formula & space group & method & calculated lowest direct bandgap [eV] \\
\hline
SrMgSnSe$_{4}$ & Fdd2 & HSE06, corrected for spin-orbit coupling & 2.76 \\